Crystal	Symmetry	System	Functional	Orientationally averaged effective hole mass (harmonic average) [m0]	Strain energy E_s [meV per atom]	Stress along the uniaxial loading direction (positive for tension) [GPa]
Si2C3	C2/m	+2% uniaxial strain along [100], other dimensions held	PBEsol	0.424	5.185	8.300